First-principles data

GAM gives BiIn6Sb2Te2Se (No. 12) a cell volume per atom of 32.8 A^3/atom.